Computed values

HISS predicts that Na3N (space group Pm-3m) (remark: without LO-TO splitting) has an ω_max(Γ) of 398 cm-1.